Calculated properties

[r2SCAN meta-GGA] CsVSSe2 [P-1], (0 1 0) surface plane, t_film = 19.7 Å: electron affinity = 2.9 eV
[DFT (PBEsol)] Rh3Sn [Pm-3m]: density of states within about 0.4 eV of the Fermi level = 1.093 states/eV per atom
[DFT (PBEsol)] D022 NbPd3 [I4/mmm], Zn substituting for Pd (site 2 of 2), 1 in 27: density of states within about 0.4 eV of the Fermi level = 0.513 states/eV per atom
[r2SCAN meta-GGA] CaMgTeSO8 [P3m1]: calculated band gap = 3.4 eV
[HISS] Ag2In [Pnma], (0 1 0) surface plane, t_film = 8.4 Å: work function = 4.2 eV
[r2SCAN+D3(BJ)] Mg3Y3CuZnGa [P3], neutral interstitial C atom, 27-atom simulation cell: density of states within about 0.4 eV of the Fermi level = 0.657 states/eV per atom
[DFT (PBEsol)] CaHf2Ir2 [I4/mmm], (1 0 0) surface plane, t_film = 6.6 Å: density of states within about 0.2 eV of the Fermi level = 0.815 states/eV per atom
[optB88-vdW] La3N2S [P-3m1] (remark: doubtful: it includes the strain energy of another functional's geometry): formation energy = -1.9 eV per atom
[PET-MAD-S 1.6 (machine-learned potential)] Cd7HgS7Se [R3m], neutral S self-interstitial, supercell size: 48 atoms, reference: pure elements: formation energy = 1.3 eV
[r2SCAN+D3(BJ)] ordered InSe0.75S0.25 [P63mc], Se-site As (site 3 of 3), sublattice concentration 1/18: lattice constant a = 4.003 Å, lattice constant c = 33.06 Å, mean distance from the doped site to its 3 nearest neighbours = 2.574 Å, change in volume per atom = -0.427 %
[r2SCAN meta-GGA] ScRu4Sn6 [I-42m], (0 0 1) surface plane, t_film = 14.6 Å: density of states within about 0.2 eV of the Fermi level = 0.463 states/eV per atom
[HSE06 hybrid DFT] pyrochlore cadmium pyrotantalate: density = 8.237 g/cm³, mean distance to the nearest neighbour = 2.045 Å, lattice constant a = 10.41 Å, mean distance from Cd to its 2 nearest neighbours = 2.253 Å; vs observed: a = 10.376 Å (cubic, romeite type)
[AM05] Al2SiO5 [Pnnm], Te substituting for Si, 1 in 4 (remark: doubtful: it includes the strain energy of another functional's geometry): substitution energy = 7.6 eV
[DFT (PBEsol)] LaYO2 [R-3m], (11-20) surface plane, t_film = 13.4 Å: calculated band gap = 0.0 eV
[HSE06 hybrid DFT] Ni3Ge2 [R-3m], (10-11) surface plane, t_film = 8.3 Å: work function = 4.6 eV
[DFT (PBEsol)] AuAg7 [Fm-3m], Ag-site Mg (next to 12 Ag), sublattice concentration 1/28: density of states within about 0.4 eV of the Fermi level = 0.275 states/eV per atom
[PBEsol+DMFT] Fe2Zr2CSi2 [C2/m], (1 0 0) surface plane, t_film = 4.0 Å: calculated band gap = 0.0 eV
[r2SCAN+D3(BJ)] Mg2CdZnO4 [Pm], neutral Mg vacancy (site 1 of 4), 32-atom cell: calculated widest gap near the Fermi level = 1.112 eV, calculated gap between filled and empty levels = 0.237 eV
[r2SCAN+SOC] Ca2AlO4 [I4/mmm], Zn substituting for Al, 1 in 5: substitution energy = 6.6 eV
[HSEsol] Y4N2Te3 [C2/m], (0 1 0) surface plane, t_film = 6.1 Å: ionization energy = 4.3 eV
[HSE06 hybrid DFT] Sr4TiCoO8 [Cmmm], O-site N (next to 1 Co), sublattice concentration 1/16: calculated widest gap near the Fermi level = 2.354 eV, calculated gap between filled and empty levels = 2.354 eV, net spin moment of the cell = 3 μB, largest spin moment on one atom = 1.069 μB
[r2SCAN+D3(BJ)-ATM] YHOSe [P21/m]: volume = 17 Å³ per atom
[WC] MgLuAlO4 [R3m], neutral Mg-on-Al antisite defect, supercell size: 28 atoms, reference: pure elements (remark: doubtful: it includes the strain energy of another functional's geometry): formation energy = 2.8 eV
[AM05] InBiO4 [P2/c], neutral In-on-Bi antisite defect, supercell size: 24 atoms, reference: pure elements (remark: doubtful: it includes the strain energy of another functional's geometry): formation energy = 1.7 eV
[HSE06+D3(BJ)] Sb6S4Se2Te3 [Cm], 2D sheet, 2-layer: calculated band gap = 0.7 eV
[DFT (PBEsol)] Ba3FeO4 [R-3c], Fe-site Cu, sublattice concentration 1/4: net spin moment of the cell = 11 μB, largest spin moment on one atom = 2.835 μB
[optPBE-vdW] Ni9ZnSi2 [P4/mmm], neutral missing Zn atom, 48-atom simulation cell: density of states within about 0.4 eV of the Fermi level = 0.980 states/eV per atom, spin polarisation near the Fermi level = -20.14 %, net spin moment of the cell = 7.216 μB, largest spin moment on one atom = 0.386 μB
[r2SCAN meta-GGA] B4PAsSb2 [Pmm2]: lattice constant a = 3.499 Å, lattice constant b = 3.502 Å, lattice constant c = 9.958 Å
[r2SCAN meta-GGA] CdHg2STe2 [Cmc21], (0 1 0) surface plane, t_film = 7.7 Å: surface energy = 0.2 J/m²
[MACE-MPA-0+D3(BJ) (machine-learned potential)] YSc3Rh4Te4 [P-43m]: bulk modulus = 134 GPa
[r2SCAN+D3(BJ)] Po6Bi4As2Se3 [C2/m]: density = 8.367 g/cm³, mean distance to the nearest neighbour = 2.878 Å, lattice constant a = 7.402 Å, lattice constant b = 12.78 Å, lattice constant c = 10.69 Å, β of the conventional cell = 103.6 °
[HISS] yttrium hexaboride [Pm-3m], Y-site Ru, sublattice concentration 1/8 (remark: doubtful): density of states within about 0.4 eV of the Fermi level = 0.079 states/eV per atom